DFT results

With r2SCAN+rVV10, we obtain for near-interfacial V_O in an amorphous Al2O3/In3GaZn2O8 bilayer, both layers amorphous (0.6 Å into the amorphous In3GaZn2O8 from interface 2, total charge 0, reaction: the O vacancy + H2 → 2 H on its cations) (remark: one path at one site in one model; not checked against measurements) an initial-state energy relative to the isolated neutral site and gas-phase H2 of 0.40 eV.

With r2SCAN meta-GGA, we obtain for an O vacancy near the interface of amorphous Al2O3 on amorphous InGa3Zn2O8 (4.9 Å into the amorphous InGa3Zn2O8 from interface 1, total charge 0, reaction: the O vacancy + H2 → 2 H on its cations) (remark: one path at one site in one model; not checked against measurements) an initial-state energy relative to the isolated neutral site and gas-phase H2 of 0.29 eV, an ETS − E(site⁰) − E(H2, gas) of 1.10 eV and a final-state energy relative to the isolated neutral site and gas-phase H2 of 0.05 eV.